- Re1 Se8 W3 (Imm2), phosphorus dopant on a selenium site (site 4 of 4), 1-in-16 replacement: HSE06 density of states within about 0.4 eV of the Fermi level 0.147 states/eV per atom
- Al4 Ca2 Ge1 Pd3 (P$\bar{4}$m2), yttrium dopant on a calcium site, 1-in-8 replacement: optB88-vdW density of states within about 0.4 eV of the Fermi level 0.461 states/eV per atom
- V2 W7 (P$\bar{3}$m1), rhenium dopant on a tungsten site (next to 1 V and 7 W), 1-in-28 replacement: SCAN density of states within about 0.4 eV of the Fermi level 0.410 states/eV per atom
- Au1 Ba2 (I4/mmm), lanthanum dopant on a barium site, 1-in-18 replacement: r2SCAN+SOC density of states within about 0.4 eV of the Fermi level 0.895 states/eV per atom
- Hf2 Se8 Ta1 Ti1 (P2/m), chlorine dopant on a selenium site (site 2 of 4), 1-in-16 replacement: HSE06+D3(BJ) (remark: doubtful: a reported test of magnetic order or of stability may not show what is said of it) density of states within about 0.4 eV of the Fermi level 0.157 states/eV per atom
- Ag1 Mg1 Pd1 Zr1 (F$\bar{4}$3m), neutral magnesium vacancy, calculated in a cell of 32 atoms: rev-vdW-DF2 density of states within about 0.4 eV of the Fermi level 0.708 states/eV per atom
- In1 Ni3 (P6$_3$/mmc), antimony dopant on an indium site, 1-in-6 replacement: AM05 density of states within about 0.4 eV of the Fermi level 1.207 states/eV per atom, spin polarisation near the Fermi level -4.98 %, largest spin moment on one atom 0.057 μB
- Ge1 Ru3 (P6$_3$/mmc): PBEsol (remark: doubtful: the average over energy may be far from the value at the Fermi level itself, and can even change the other way) density of states within about 0.4 eV of the Fermi level 1.300 states/eV per atom
- B1 Cu1 Ir1 (Fdd2): LDA density of states within about 0.4 eV of the Fermi level 0.230 states/eV per atom
- Nb2 Ta1 Zr1 (P4/mmm): r2SCAN density of states within about 0.4 eV of the Fermi level 1.413 states/eV per atom
- C4 Nb2 Si1 Ti1 (P3m1), bismuth dopant on a niobium site (site 2 of 2), 1-in-8 replacement: r2SCAN density of states within about 0.4 eV of the Fermi level 0.397 states/eV per atom
- Au1 Mg1 Sc2 (P4/mmm), silver dopant on a magnesium site, Ag doping level: 25%: SOGGA density of states within about 0.4 eV of the Fermi level 0.789 states/eV per atom
- C1 Ga1 Nb3 (Cmcm): r2SCAN density of states within about 0.4 eV of the Fermi level 0.419 states/eV per atom
- Ba9 In4 N1 (P$\bar{1}$), neutral barium-on-indium antisite, calculated in a cell of 28 atoms: rev-vdW-DF2 density of states within about 0.4 eV of the Fermi level 0.944 states/eV per atom
- Cu3PSe4 (P-43m), Sb substituting for Se, 1 in 16: PBEsol density of states within about 0.4 eV of the Fermi level 0.395 states/eV per atom
- C1 Cr5 Ge3 (P6$_3$/mcm): PBEsol density of states within about 0.4 eV of the Fermi level 0.956 states/eV per atom, spin polarisation near the Fermi level -0.19 %, largest spin moment on one atom 0.699 μB
- D022 TaPd$_3$ (I4/mmm), iron dopant on a palladium site (site 1 of 2), 1-in-27 replacement: PBEsol density of states within about 0.4 eV of the Fermi level 0.445 states/eV per atom, spin polarisation near the Fermi level -14.10 %, net spin moment of the cell 1.787 μB, largest spin moment on one atom 2.019 μB
- Al6 Co1 Si2 (P$\bar{6}$2m), germanium dopant on a silicon site, Ge doping level: 25%: HSE06 density of states within about 0.4 eV of the Fermi level 0.192 states/eV per atom
- Hf2 S5 Ta1 Te1 (P3m1): rev-vdW-DF2 density of states within about 0.4 eV of the Fermi level 0.335 states/eV per atom
- C5 Y4 (Pbam): LDA density of states within about 0.4 eV of the Fermi level 0.369 states/eV per atom
- N1 Nb8 (P4$_2$/mnm), carbon dopant on a nitrogen site, 1-in-4 replacement: HSE06 density of states within about 0.4 eV of the Fermi level 0.718 states/eV per atom
- Sr3TiRuO7 (I4mm), neutral O vacancy (next to 2 Ru), 48-atom cell: r2SCAN (remark: doubtful: the cells may differ in a second way, such as a distortion that only some of them made, so their differences needn't come from the stated change) density of states within about 0.4 eV of the Fermi level 0.140 states/eV per atom, spin polarisation near the Fermi level -73.07 %
- Y6BiO12 (R-3), N substituting for O (4-fold site), 8.33% N: PBEsol density of states within about 0.4 eV of the Fermi level 0.067 states/eV per atom
- La2 P4 Pt1 Rh3 (C222), neutral carbon in an interstitial position, calculated in a cell of 30 atoms: PBEsol density of states within about 0.4 eV of the Fermi level 0.390 states/eV per atom